With DFT-r2SCAN, we obtain for Ga2Al2NP3 [P1] a lattice parameter a of 3.663 angstrom, a length of lattice vector b of 6.368 angstrom and a lattice constant c of 6.371 angstrom.